## InAl7N8 [Cm, No. 8], In 3d XPS peak, reference: indium, in space group 139
r²SCAN results
E_B referred to the valence-band maximum (VBM): 442.52 eV
binding energy shift ΔE_B: -1.38 eV
initial-state BE shift: -2.72 eV
screening contribution to the core-level shift: 1.34 eV

## PtIn6Ga2O8 [Fm-3m, No. 225], temp. 600 K
r²SCAN results
median heat-carrier MFP: 50 nm
median phonon group velocity (heat-carrying modes): 2.9 km s⁻¹
median heat-carrier lifetime: 16 ps